compound  space group  system  theory  remark  substitution energy [eV]
P₇Ru₁₂Sc₂  P6̄  substitutional sulfur impurity at the phosphorus site (S(P)) (7-fold site), 1/14 substitution  DFT (PBEsol)  -  0.83
SnTiZr₂  P4/mmm  substitutional tantalum impurity at the zirconium site (Ta(Zr)), 1/16 substitution  HSE06 hybrid DFT  doubtful: it includes the strain energy of another functional's geometry  0.57
BaH2Cu3V2O10  C2/m  P substituting for O (site 1 of 4), 1 in 20  DFT (PBEsol)  not the ground state  3.13
Zr  Fm3̄m  tungsten substitutional (W(Zr)), 1/27 substitution  HSE06 hybrid DFT  -  1.40
AlTi  Pmma  substitutional molybdenum impurity at the titanium site (Mo(Ti)) (next to 6 Al and 6 Ti), 1/16 substitution  optB86b-vdW  doubtful: it includes the strain energy of another functional's geometry  0.06
GeSe₂  I4̄2d  substitutional tin impurity at the selenium site (Sn(Se)), 1/32 substitution  r2SCAN meta-GGA  -  1.18
LaYIrZn  F-43m  Lu substituting for La, 1 in 8  DFT-LDA  doubtful: it includes the strain energy of another functional's geometry  -0.60
BaHO₂V  Pmmm  substitutional fluorine impurity at the oxygen site (F(O)), 1/12 substitution  HSE06 hybrid DFT  doubtful: it includes the strain energy of another functional's geometry  -0.34